DFT results

1. (010) CsVCl6 surface [C2/m], 17.2-Å-thick slab: WC electron affinity 6.1 eV
2. (100) GaAl2N3 surface [I-4m2], 7.8-Å-thick slab: r2SCAN electron affinity 3.2 eV